Calculated properties

HSE06 + spin-orbit coupling gives CuNb₃O₈ (space group P2₁/c, No. 14) a relaxation-time-normalized conductivity at 900 K (undoped, third-highest principal value) of 9.4e-05 ×10¹⁸ per Ω m s. r2SCAN + spin-orbit coupling predicts that BaO₆PdSe₂ (space group C2/c, No. 15) has an undoped electrical conductivity over relaxation time at 900 K of 6.3e-05 ×10¹⁸ per Ω m s. r2SCAN + spin-orbit coupling predicts that Bi3In5S12 (space group C2/m) has a relaxation-time-normalized conductivity at 900 K (undoped, third-highest principal value) of 0.00011 ×10¹⁸ per Ω m s. r2SCAN + spin-orbit coupling gives As₂Ge₃Te₆ (space group R3̄m, No. 166) (remark: The undoped crystal's own electrons and holes change the coefficient by 10 μV/K or more up to 10¹⁸ per cm³ at 300 K, up to 10¹⁹ at 600 K and up to 10²⁰ at 900 K, and the second set's often at heavier doping and lower temperature too. Those values hang on the gap, and on giving electrons and holes the same relaxation time. r2SCAN usually makes a gap too narrow) an undoped electrical conductivity over relaxation time at 300 K of 0.22 ×10¹⁸ per Ω m s, an undoped electrical conductivity over relaxation time at 600 K of 2.7 ×10¹⁸ per Ω m s and an undoped electrical conductivity over relaxation time at 900 K of 8.7 ×10¹⁸ per Ω m s.